Computed values

the Boltzmann equation for a metal (on r2SCAN's electron-phonon coupling, with PBEsol's spin-orbit correction) gives Hf2InP (P6_3/mmc, #194) a mean free path of electrons at 300 K in r2SCAN, with any correction for spin-orbit coupling of 9.9 nm, a phonon-limited resistivity at 300 K in r2SCAN, with any correction for spin-orbit coupling of 31.02 μΩ cm, a resistivity at 300 K of a square wire 8 nm wide in r2SCAN, with any correction for spin-orbit coupling of 37.1 μΩ cm, a Drude lifetime of the electrons at 300 K of 17.3 fs, a ratio of the highest to the lowest resistivity by direction in r2SCAN, with any correction for spin-orbit coupling of 1.59 and a phonon-limited resistivity at 300 K along the best direction in r2SCAN, with any correction for spin-orbit coupling of 23.38 μΩ cm.